- beta-silicon carbide, C_Si–O_C complex, 3C polytype, charge +1, spin 1/2, about C3v symmetry, nucleus: C with 4 Si at 1.87 to 1.89 Å, 3.55 Å from the atom with the most spin, mean of 3 alike: r2SCAN on HSE06 geometries (remark: in a test radical the isotropic part was over 25% off the all-electron value) carbon-13 contact hyperfine coupling 7.74 MHz, anisotropic ¹³C HFC A_aniso (A∥ = A_iso + 2A_aniso) 0.19 MHz